Q: What does HSE06-D3(BJ)//r2SCAN+rVV10 with a CCSD(T) cluster correction give for the etch step (*O)2SiF2 + HF(g) + HF(g) → (*O)SiF3 + *OH + HF(g) (HF breaking the Si-O back bond, with a second HF as the proton's relay; once the site has reacted with 1 HF) on (101) face of low cristobalite (SiO<sub>2</sub>) bearing 4.9 F atoms per nm² (1.63 nm² surface cell) (remark: not checked against measurements; a better way to the gas may need less)?
A: The desorption energy of the gas-phase product is 0.21 eV.